r2SCAN gives Ag₄In₂Ga [P3m1] an electrons per atom (filled shells, Ag 4d) of 9.8, a band centre from the Fermi level (filled shells, Ag 4d) of -5.11 eV, an electrons per atom (filled shells, In 5s) of 1.2, a band centre from the Fermi level (filled shells, In 5s) of -5.57 eV, an electrons per atom (filled shells, In 5p) of 2.3 and a band centre from the Fermi level (filled shells, In 5p) of -3.87 eV.
r2SCAN+rVV10 predicts that Ce2SeCl2 [R-3m] has an electrons per atom (filled shells, Cl 3p) of 5.4 and a band centre from the Fermi level (filled shells, Cl 3p) of -5.76 eV.
r2SCAN predicts that Hf₂CuGa₃ [R3̄m] has an electrons per atom (filled shells, Hf 5d) of 3.1, a band centre from the Fermi level (filled shells, Hf 5d) of -1.92 eV, an electrons per atom (filled shells, Cu 3d) of 9.6, a band centre from the Fermi level (filled shells, Cu 3d) of -3.54 eV, an electrons per atom (filled shells, Ga 4s) of 1.0 and a band centre from the Fermi level (filled shells, Ga 4s) of -7.30 eV.
r2SCAN gives SrYbZn₂O₂S₂ [P3m1] an electrons per atom (filled shells, O 2p) of 5.2, a band centre from the Fermi level (filled shells, O 2p) of -5.22 eV, an electrons per atom (filled shells, S 3p) of 5.1 and a band centre from the Fermi level (filled shells, S 3p) of -5.68 eV.
r2SCAN gives Y₂Ni₂Ga₇Ge [I4mm] an electrons per atom (filled shells, Y 4d) of 2.3, a band centre from the Fermi level (filled shells, Y 4d) of -2.97 eV, an electrons per atom (filled shells, Ni 3d) of 8.9, a band centre from the Fermi level (filled shells, Ni 3d) of -2.51 eV, an electrons per atom (filled shells, Ga 4s) of 1.1 and a band centre from the Fermi level (filled shells, Ga 4s) of -6.80 eV.
r2SCAN predicts that V₂MnPd₆ [C2/m] has an electrons per atom (filled shells, V 3d) of 3.7, a band centre from the Fermi level (filled shells, V 3d) of -1.83 eV, an electrons per atom (filled shells, Mn 3d) of 5.5, a band centre from the Fermi level (filled shells, Mn 3d) of -3.01 eV, an electrons per atom (filled shells, Pd 4d) of 9.3 and a band centre from the Fermi level (filled shells, Pd 4d) of -3.23 eV.
r2SCAN+rVV10 predicts that YCuSnTe₃ [Cmcm] has an electrons per atom (filled shells, Y 4d) of 2.0, an electrons per atom (filled shells, Cu 3d) of 9.8, a band centre from the valence band top (filled shells, Cu 3d) of -2.33 eV, an electrons per atom (filled shells, Sn 5s) of 1.9, a band centre from the valence band top (filled shells, Sn 5s) of -6.32 eV and an electrons per atom (filled shells, Sn 5p) of 1.7.
r2SCAN gives RbUO2(AsO4) [C2/c] an electrons per atom (filled shells, As 4s) of 0.5, a band centre from the valence band top (filled shells, As 4s) of -8.26 eV, an electrons per atom (filled shells, As 4p) of 1.1, a band centre from the valence band top (filled shells, As 4p) of -4.66 eV, an electrons per atom (filled shells, O 2p) of 4.7 and a band centre from the valence band top (filled shells, O 2p) of -2.23 eV.
r2SCAN predicts that KLiCrO₄ [Pna2₁] has an electrons per atom (filled shells, K 3p) of 6.0, a band centre from the valence band top (filled shells, K 3p) of -10.81 eV, an electrons per atom (filled shells, Cr 3d) of 3.9, a band centre from the valence band top (filled shells, Cr 3d) of -3.42 eV, an electrons per atom (filled shells, O 2p) of 4.8 and a band centre from the valence band top (filled shells, O 2p) of -1.81 eV.
r2SCAN predicts that AgZnGa [I4mm] has an electrons per atom (filled shells, Ag 4d) of 9.8, a band centre from the Fermi level (filled shells, Ag 4d) of -5.58 eV, an electrons per atom (filled shells, Zn 3d) of 10, a band centre from the Fermi level (filled shells, Zn 3d) of -7.84 eV, an electrons per atom (filled shells, Ga 4s) of 1.5 and a band centre from the Fermi level (filled shells, Ga 4s) of -6.27 eV.
r2SCAN predicts that Ce₂Ru₃Ge₅ [Ibam] has an electrons per atom (filled shells, Ge 4s) of 1.3, a band centre from the Fermi level (filled shells, Ge 4s) of -9.01 eV, an electrons per atom (filled shells, Ge 4p) of 2.6 and a band centre from the Fermi level (filled shells, Ge 4p) of -3.46 eV.
r2SCAN gives CaLaZn₃ [Cmcm] an electrons per atom (filled shells, La 5d) of 2.8, a band centre from the Fermi level (filled shells, La 5d) of -1.76 eV, an electrons per atom (filled shells, La 4f) of 0.2, a band centre from the Fermi level (filled shells, La 4f) of -1.10 eV, an electrons per atom (filled shells, Zn 3d) of 10 and a band centre from the Fermi level (filled shells, Zn 3d) of -7.24 eV.